Calculated properties

1. otherwise hydrogen-terminated Si(110) surface, band of the symmetric C-H stretch of CH3 bonded to Si (mixed with the symmetric C-H stretch of CH3 bonded to Ga; one mode per cell) at the reacting site after the step Ga(CH3)3(g) → Ga(CH3)2* + CH3* (at two bonded surface atoms (bare Si and bare Si)), in-plane cell area of 1.3 nm²: rev-vdW-DF2 (remark: the product may have lower forms) average length of the stretching bonds 1.103 Å
2. rupture of the Si–O bond of the HSQ model compound SiH(OSiH3)2–OSiH3 by the HF2⁻ anion in aqueous media, +3 explicit H2O, 1 M etchant, associative route, 2nd alternative to the lowest route found: ωB97M-V/C-PCM//B3LYP-D4 (remark: this method missed its lab check; rough, as a constrained structure stands in for a saddle) effective activation Gibbs energy at 25 °C (maximum rise above the lowest preceding minimum, reactants included) 57.5 kJ mol⁻¹
3. alpha-aluminum oxide, Mg_{Al}-N_{O}, charge 0, spin 1, about C1 symmetry, nucleus: N with 3 Al at 1.91 to 2.25 Å and 1 Mg at 2.30 Å, part of the defect and with the most spin: HSE06 ¹⁴N HFC principal value Aii (lowest in magnitude) -26.1 MHz, ¹⁴N HFC principal value Aii (second largest in magnitude) 31.6 MHz, largest-magnitude principal component of the nitrogen-14 hyperfine interaction 37.5 MHz, core-polarization correction to the ¹⁴N Fermi-contact hyperfine coupling -39.8 MHz
4. zero-bias junction of FE Hf0.5Zr0.5O2(001) (Pca2_1) with Ta-terminated TaN(111) on both sides, 8 cation layers thick, ordered alloy, rock-salt TaN strained to match the film, abrupt interfaces, single domain, polarization referenced to cubic fluorite, 1/2 extra O per outermost cation at the top interface, polarization pointing toward that interface: r²SCAN+rVV10 (remark: the same calculation in HSE06 missed its lab check; an electrode reconstructed) Schottky barrier for electrons ΦBn (P away from the contact) 1.02 eV, conduction-band offset from the electrode Fermi level (P toward the interface) 1.09 eV, p-type Schottky barrier with polarisation pointing away from the interface 3.61 eV, φBp at the interface where P points from the film into the electrode 3.53 eV
5. oxygen vacancy with incorporated sulfur near the interface between amorphous Al2O3 and the amorphous In3GaZn2O8 beneath it, 0.4 angstroms inside the Al2O3 (amorphous) from interface 1: HISS (remark: one site in one model; a metastable level in HSE06; the passivant doesn't stay bonded at the defect; its depth differs with its charge; the same calculation in HSE06 missed its lab check) defect level (+4/+3) above EV of a-In3GaZn2O8 3.17 eV
6. α-cristobalite SiO2(101) with 4.9 F per nm², ligand transfer F* + ZrCl4 → Cl* + ZrFCl3, which hands Cl to a top Si atom (originally bonded to 3 O and 1 F), 1.63 nm² cell: HSE06-D3(BJ)//r²SCAN+rVV10 (remark: not checked against measurements) energy of adsorption before the reaction step (negative if bound) -0.52 eV, energy change of reaction, separated reactants to products after desorption 0.29 eV, reaction energy from the separated reactants to the adsorbed products, before desorption -0.26 eV, reaction energy of the product desorption step 0.55 eV
7. pristine Mo(110), C atom (bonded to H and 2 C, and to 2 Mo of the surface; C-C 1.52 Å, C-surface Mo 2.36 to 2.41 Å) of intact adsorbed CoCp2, 0.89 nm⁻² coverage: r²SCAN ΔSCF on r²SCAN+rVV10 geometries (remark: its lab check passed, but had no case like this; partly dissociated, with a bond stretched by over 18%) C 1s core-level binding energy (CLBE, Fermi-level reference, aligned to one measured peak) 284.40 eV
8. the aqueous reaction HCl + W(O)2(OH)(NHW(O)2(OH)) → W(O)2(OH)(NH2) + W(O)2Cl(OH), undissociated molecules at 1 mol/L in pure water, no explicit solvent: r²SCAN-D4/SMD//B3LYP-D4 (remark: checked against only a few measurements) G(products) − G(reactants) at 25 °C -62.7 kJ mol⁻¹
9. bulk solid phase of CuI (F-43m), etch reaction CuI(s) + 2 PMe3(g) → CuI(PMe3)2(g): HSE06-D3(BJ)//r²SCAN+rVV10 (remark: only r2SCAN+rVV10 has a lab check's verdict) overall ΔE per removed atom -0.41 eV
10. wurtzite AlN with 8.33% Ca and 8.33% Ti on the cation sublattice, (0001) thin film, +1% epitaxial strain, one Al40Ca4Ti4N48 SQS supercell, lowest unconstrained path found for ferroelectric switching of 48 f.u.: LDA (remark: not checked against measurements) ferroelectric switching energy barrier 69.4 meV per formula unit
11. a bilayer of SnSSe (Se-Sn-S from the bottom) on HfSe2 in AbC BcA stacking, sites lettered from the bottom, anions in capitals, strained to a common lattice: rev-vdW-DF2 (remark: not checked against measurements; sensitive to the choice of valence shells) interlayer sliding energy measured from the AbC AbC registry 17.34 meV per unit cell, distance from the top atomic plane of the lower layer to the bottom atomic plane of the upper layer 3.128 Å
12. non-crystalline Ga2O3, Ga atom (with a share of the trapped electrons; neighbours O at 1.90, 1.93 and 1.97 Å; nearest metal Ga at 2.50 Å; 1.87 Å from the defect) at an O vacancy holding one H (charge -1; as H on metal; the missing O was bonded to 3 Ga; nearest metals Ga at 1.7 Å, Ga at 1.9 Å, Ga at 2.1 Å, Ga at 3.1 Å and Ga at 3.3 Å): r²SCAN ΔSCF (remark: not checked against measurements; a learned potential made the glass; metals trap two of the electrons; includes a lasting rearrangement of the glass; without the cell's charged background, about 0.2 eV higher per unit of positive charge) ΔEB(Ga 2p) with respect to the pristine-film Ga average -0.24 eV
13. adsorbate-free anatase TiO2(001), etch step *TiCl3 + HCl(g) → *TiCl3-Cl + H (on 1 Cl) (HCl splitting its H-Cl bond; once the site has reacted with 3 HCl), surface area of 1.28 nm² per cell: RPBE//r²SCAN+rVV10 (remark: not checked against measurements; other bonds change too; the product isn't quite the equation's; the surface is metastable, as it has a lower form) reaction energy from the separated reactants to the product -0.40 eV
14. additional N atom in a-Ru70Ta30, lowest-energy site, averaged over cells: r2SCAN (remark: a most stable site has a host atom moved to another place, and a lower one may have been missed; a learned potential made the glass) N–host nearest-neighbor distance 2.03 Å, N coordination number 5
15. amorphous In-Ga-Zn oxide (In:Ga:Zn = 2:3:1), Ga atom (bonded to 4 O; 3.11 Å from the defect) at interstitial H (charge -1; as H on metal; nearest metals In at 1.7 Å, In at 3.0 Å, Ga at 3.1 Å, Ga at 3.3 Å and Ga at 3.6 Å): HSE06 on r²SCAN geometries (remark: such values missed their lab check; a learned potential made the glass; usually not the lowest form at this charge) ⁷¹Ga quadrupolar coupling constant C_Q 14.8 MHz
16. AlAs8Ga7 (No. 216), point defect W_{Al}, chemically ordered alloy, elemental reservoirs (Δμi = 0 for all species): r²SCAN with HSE06 band edges (remark: not checked against measurements) formation energy (EF = Eg/2) 3.71 eV, preferred defect charge q with the electron chemical potential at mid-gap 1 e
17. C interstitial near the 4H-SiC(11-20)/nitrided SiO2 interface, 0.1 Å into the amorphous SiO2 layer from interface #2, charge-+2 geometry bonded to 1 H + 1 N + 1 Si, charge--2 geometry bonded to 1 O + 2 Si: HSE06 (remark: one site in one model; the defect moves or rebonds away from this site; this method missed its lab check) +2/+1 CTL referenced to the 4H-SiC VBM 0.21 eV, +2/+1 charge-transition level with respect to the 4H-SiC CBM, positive below it 2.93 eV, defect level (+2/+1) above EV of a-SiO2 2.81 eV, Ec − E(+2/+1), amorphous SiO2 4.67 eV, +1/0 CTL referenced to the 4H-SiC VBM 0.24 eV, +1/0 charge-transition level with respect to the 4H-SiC CBM, positive below it 2.90 eV
18. a Ge dangling bond (backed by two Si and one Ge) near the interface of SiO2 on relaxed Si0.5Ge0.5(001), 0.5 Å into the Si0.5Ge0.5 from interface 2, total charge 0, reaction: Ge-H → H in one of that atom's back bonds: HSE06 (remark: one path at one site in one model; this method missed its lab check) Ea (forward) 1.49 eV
19. bare Rh(111) surface, band of the antisymmetric C-H stretch of CH3 bonded to Al (2 modes per cell) at the reacting site before the step Cl* + AlMe2* → AlMe2Cl (earlier: AlMe2Cl monomer dissociates at its bond to Cl), in-plane cell area of 1.0 nm²: PBEsol (remark: such values missed their lab check in r2SCAN+rVV10) intensity-weighted band centre (harmonic) 3046 cm⁻¹
20. bare wurtzite ZnO(10-10), ordered monolayer of the thiol C6H6S (R-SH → RS* + H*, R = phenyl, H* on a surface anion), 2.39 molecules per nm², 2 per cell: optB88-vdW on rev-vdW-DF2 geometries (remark: this kind of calculation missed its lab check; such changes were mostly too negative) coating-induced vacuum level shift without band bending -0.43 eV
21. WSi2 (tungsten disilicide) (No. 139), antimony diffusing by the vacancy mechanism, substitutional on the Si site, paired with a Si vacancy, chemical potentials limited by the elemental phases or spontaneous vacancy formation, competing compounds neglected: optB86b-vdW on r²SCAN geometries (remark: the same calculation in r2SCAN missed its lab check; may not be converged with the cell's size; diffusion in real samples may be far faster) Ea for diffusion, equilibrium cv, W-rich 1.45 eV, Ea for diffusion, equilibrium cv, Si-rich 1.91 eV
22. ferroelectric orthorhombic hafnia, Sr_{Hf}-Ta_{Hf}, charge 0, spin 1/2, about C1 symmetry, nucleus: Ta with 7 O at 1.85 to 2.27 Å, part of the defect, 3.71 Å from the atom with the most spin: HSE06 (remark: transition-metal guests' couplings missed their lab check; this charge is never the stable one; the PAW potential made test molecules' isotropic parts too large; the electron may be partly the host's own; the isotropic part lacks core polarization; in a test radical the isotropic part was over 25% off the all-electron value) isotropic hyperfine coupling constant of ¹⁸¹Ta -0.36 MHz
23. Si vacancy containing added H near the interface of HfO2 with the (001) face of Si, 3.1 Å inside the Si from interface 1, where its top (001) surface meets HfO2: HSE06 (remark: one site in one model) total spin moment in charge state -1 0.00 μB, closest-neighbor bond length of the H atom, to Si, charge state -1 1.495 Å, IAO atomic charge of H for the defect in charge state -1 -0.07 e
24. Y-W co-doped m-ZrO2 (P21/c), 6.25 cat% Y and 3.12 cat% W, fully relaxed Zr29Y2WO64 supercell, one special quasi-random structure: HSE06 (remark: not checked against measurements) shortest lattice parameter of the pseudocubic cell 5.162 Å, pseudocubic lattice parameter bpc, with apc ≤ bpc ≤ cpc 5.203 Å, longest pseudocubic axis 5.338 Å
25. HfC (hafnium carbide) (No. 225), Al impurity, chemical-potential range limited by precipitation of the pure elements or by vacancies forming spontaneously, without other compounds as competing phases: r2SCAN (remark: this method missed its lab check) Q (V_C mechanism, equilibrium, Hf-rich, from the most stable site) 3.54 eV, equilibrium activation energy for diffusion by the C vacancy mechanism, relative to its most stable site (C-rich limit) 7.88 eV
26. a-InGaO (In:Ga = 1:2), O atom (bonded to 1 In and 2 Ga; 3.00 Å from the defect) at an O vacancy (charge 0; the missing O was bonded to 1 In and 3 Ga; nearest metals Ga at 1.6 Å, Ga at 1.7 Å, Ga at 2.3 Å, In at 2.7 Å and Ga at 3.2 Å): HSE06 on r²SCAN geometries (remark: such values missed their lab check; a learned potential made the glass) oxygen-17 quadrupolar coupling C_Q 5.37 MHz
27. HfZrO4 (HZO) (No. 7), Ga_{Hf}-Y_{Zr}, polar orthorhombic phase, Hf and Zr in alternate (001) planes, charge -1, spin 1/2, about C1 symmetry, nucleus: Zr with 7 O at 2.00 to 2.30 Å, 3.15 Å from the atom with the most spin: PBEsol on HSE06 geometries (remark: this charge is never the stable one) CQ(⁹¹Zr) 43.1 MHz, site spin magnetisation (Voronoi-cell integration) -0.003 electrons
28. bare β-Si3N4(0001), surface N atom (bonded to 2 Si, and to Si of the adsorbate; 0.2 Å below the adsorbate-free surface's top heavy atom) beside reacted SiHMe3 (split into C2H7Si (on N and Si) and CH3 (on Si)), coverage 0.67 per nm²: r²SCAN ΔSCF on r²SCAN+rVV10 geometries (remark: its lab check passed, but had no case like this; the surface is metastable, as it has a lower form; other products may be lower) N 1s BE (vs. E_vac of the adsorbate-free surface, one-point calibration to experiment) 403.43 eV, binding energy offset of the nitrogen 1s photoemission peak from the substrate's own peak 0.80 eV, N 1s core-level shift excluding final-state screening, relative to the same line of the substrate 0.73 eV, N 1s XPS shift due to final-state effects, measured from the substrate's own peak 0.07 eV
29. Si3Ge (P-4m2) with a substitutional Sb concentration of 1.9×10²⁰/cm³ (1.56% of Ge lattice sites), non-SOC calculation, ordered alloy host at its undoped r2SCAN lattice constants, periodic neutral impurity array: TASK on r²SCAN geometries (remark: the same calculation in HSE06 missed its lab check) electron optical mass parallel to c for the rigid-band host at equal carrier concentration 0.290 m_e, optical effective mass for E ⊥ c (pure host, rigid bands, equal electron count) 0.611 m_e
30. Ir(MeCp)(chd) adsorbed on Ir(211) precovered with 1.6 (MeCp) per nm², 1.82 nm² cell, chd: 1,3-cyclohexadiene: r²SCAN+rVV10//rev-vdW-DF2 (remark: the same calculation in rev-vdW-DF2 missed its lab check on clean surfaces; an adsorbate's ring lies on the surface, and has nearly left its metal) binding energy to the surface (negative if bound) -3.83 eV
31. PSG with a 1:8 P:Si atomic ratio (modeled as Si32P4O74), reaction P=O + HCl → P(Cl)-OH of one molecule with one P=O bond, at one 1.45 Å bond picked for a low transition state and for a low product, with the attacked P bonded to 4 O, and the double bond's O to 1 P, in the product: r²SCAN+rVV10 (remark: the glass is a bond-switching model) distance between the attacked P and the O of the double bond 1.56 Å, P(attacked)–Cl(molecule) distance 2.16 Å, distance between the Cl of the molecule and the transferred H 3.56 Å, r(O···H), double-bond O to transferred H 0.99 Å
32. adsorbed CO on the silicon-terminated (210) surface of HfSi (indexed with b < c < a): detailed balance with unit sticking on r²SCAN+rVV10//rev-vdW-DF2 (remark: the same calculation in rev-vdW-DF2 missed its lab check on binding energies) log10(k_des/s⁻¹) at 200 °C 0.9, log10(k_des/s⁻¹) at 300 °C 3.6, log10(k_des/s⁻¹) at 400 °C 5.4